When the (201) surface of Ag8InAl6TcF32 (P-1) is calculated with r²SCAN (remark: perhaps lowered by a distortion), the γ_surf is 0.51 J/m2.